DFT results

crystal & space group & theory & remark & density of states within about 0.2 eV of the Fermi energy [states/eV per atom] \\
\hline
orthorhombic PtSn$_4$ & Ccce & DFT (r2SCAN) & doubtful & 0.269 \\
orthorhombic VWSi$_4$ & Cmmm & PBE+rVV10L & - & 0.326 \\